{"compound": "Cs2ScTe3O12", "space_group": "R-3m", "method": "r2SCAN", "DOS at the Fermi level (SOC included) [per eV per atom]": 0.32}
{"compound": "Y2FeIrAl4", "space_group": "Amm2", "method": "r2SCAN", "DOS at the Fermi level (SOC included) [per eV per atom]": 0.60, "cohesive energy with SOC [eV per atom]": 4.81}